Calculated properties

According to HSE06, the point defect Bi(Zn) in cubic ordered Mg0.25Zn0.75Se (P-43m) (an ordered alloy) (remark: a lower state may be missing) has an emission linewidth at 300 K for hole capture by the 0 charge state of 0.49 eV.
At the DD-RSH-CAM level, Ta on Zn's site in Zn2SnO4 (P4122) (on the 4a site with 6 O neighbours at a mean 2.13 Å) (remark: a lower state may be missing) shows an emission linewidth at 300 K for hole capture by the +2 charge state of 0.70 eV.
According to HSE06, the point defect Pb(Al) in tetragonal ordered In0.5Al0.5P (P-4m2) (remark: this method missed its lab check on levels) has an emission linewidth at 300 K for hole capture by the 0 charge state of 0.30 eV.
According to HSE06, P on In's site in InAl3As4 (P-43m) (an ordered alloy) has an emission linewidth at 300 K for hole capture by the 0 charge state of 0.24 eV.
According to DD-RSH-CAM, the point defect Ta(Al) in rhombohedral lanthanum aluminate (R-3c) has an emission linewidth at 300 K for hole capture by the +1 charge state of 0.73 eV.
According to DD-RSH-CAM, Ir on Zn's site in zinc-blende ZnS (F-43m) has an emission bandwidth at 300 K for electron capture by a center of charge +1 of 0.38 eV.
According to DD-RSH-CAM, interstitial C in InAl3P4 (P-43m) (an ordered alloy) (remark: a lower state may be missing; this method missed its lab check on levels) has an emission linewidth at 300 K for hole capture by the 0 charge state of 0.26 eV.
At the DD-RSH-CAM level, Sb on C's site in Si2CN4 (Aea2) (remark: this method missed its lab check on levels) shows an emission bandwidth at 300 K for electron capture by a center of charge 0 of 0.65 eV.